With r²SCAN, we obtain for Y8Pt8O27(11-1) (No. 5) (remark: may be polar) an E_surf of 1.68 J m⁻². With HSE06, we obtain for BiBO3 (Cc) a computed band gap Eg of 4.58 eV. Calculations on Cs2WSe2S2 (No. 62) (wavelength: 589) with HSE06 with independent particles, at 589 nm yield a refractive index n at 589 nm from the HSE06 band structure (below the direct band gap) of 2.37 and a 589 nm birefringence with the HSE06 hybrid functional (if the photon energy is less than the direct gap) of 0.173. With r2SCAN+D4, we obtain for ScHf (No. 129) a spin polarization of the current (negative for minority spin) of 0.00 %, a √⟨v_F²⟩ of 2.67 10⁵ m/s, a plasma frequency along the a axis of 3.25 eV, a b-axis plasma energy ħω_p of 3.25 eV, a Drude plasma frequency for E ∥ c of 1.84 eV and a lowest plasma frequency ωp along any direction of 1.84 eV. With r²SCAN, we obtain for Fe2CoRu (No. 225) a maximum on-site magnetic moment of 3.16 μB, a Js of 2.11 T, an unsigned degree of spin polarisation at EF of 28 % and an energy by which FM order is favored over the best competing order of 160 meV per magnetic atom. With r²SCAN, we obtain for metaboric acid (HBO2) (No. 14) a magnetic moment per atom of 0.00 μ_B/atom. Calculations on Au2Sn(02-21) (No. 164) with r2SCAN+rVV10 yield a workfunction of 4.58 eV. Calculations on CuSi2 (No. 225) with r²SCAN yield a mass per unit volume of 4.51 g/cc, an energy relative to the most stable decomposition products of 289 meV/atom, a cohesive energy Ec of 4.16 eV/atom and a density of states at the Fermi level of 0.31 per eV per atom.